crystal, method, result
gas-phase protolysis MoCp(CO)2(NO) + HCl → MoCl(CO)2(NO) + CpH, ωB97X-D3(BJ), Mo-C distance (reacting bond in the first reactant) 2.34 Å; Mo-C Mayer bond order (reacting bond in the first reactant) 1.78; Hirshfeld charge on the Mo in the first reactant 0.36 e; H-Cl distance (reacting bond in the second reactant) 1.28 Å; H-Cl Mayer bond order (reacting bond in the second reactant) 0.99
gaseous Mo(CF3)F5, PBE0-D3(BJ), Mo-C distance (centre to ligand) 2.222 Å; shortest Mo-F distance (centre to ligand) 1.812 Å; longest Mo-F distance (centre to ligand) 1.828 Å; intrinsic atomic orbital charge on the central Mo 2.13 e; Bader charge on the central Mo 2.96 e